Computed values

GaBP₂ [No. 8] | PBEsol+D3 | E_f -0.30 eV per atom
GaIrCaSi [No. 160] | DFT (PBEsol) | single-crystal elastic constant C13 53.13 GPa | single-crystal elastic constant C33 95.39 GPa | single-crystal elastic constant C44 43.89 GPa | polarization-averaged intraband plasma energy 5.341 eV | ħω_p,ab 5.812 eV | intraband plasma frequency ω_p (E ∥ c) 4.246 eV
YRhZn [Cmcm] | DFT (PBEsol) | E_f -0.68 eV per atom
antifluorite Mg₂Ge | DFT (PBEsol) | volume per atom 21.4 A^3/atom
Y2NiZnSi2 [Pmm2], at 5 GPa | PET-OMat-S (machine-learned potential) (remark: doubtful: it relaxed to a cell whose proportions differ from the given one's by over 8%) | lowest zone-centre optic mode frequency (negative when imaginary) 124.5 cm-1
Na4H2O2BrCl [Pm] | vdW-DF-C09 | E_f -1.67 eV per atom
ZnRbNaS₂ [No. 156] | r2SCAN0 | calculated VBM–CBM gap 2.98 eV
beta-AuSe [No. 12], +1.5% uniaxial deformation along [001], cell otherwise fixed | rVV10 | electronic DOS in a window of about ±0.2 eV centered on the Fermi energy 0.127 states/eV per atom | E(ε) − E(0) 0.952 meV/atom | stress along the uniaxial loading direction (positive for tension) 0.828 GPa
ZnHgSe₂ [No. 8] | DFT (PBEsol) | volume per atom 25.4 A^3/atom
Ga₂InP₂Sb [No. 8] | DFT (PBEsol) | K_0 66 GPa
MoPt2-type VPt2 [Immm], +2% biaxial strain in the (001) plane | PET-MAD-S 1.6 (machine-learned potential) (remark: without LO-TO splitting) | highest-frequency Γ mode without LO–TO splitting 190 cm-1
In₃P₂As [No. 119] | SCAN+rVV10 | E_f -0.30 eV per atom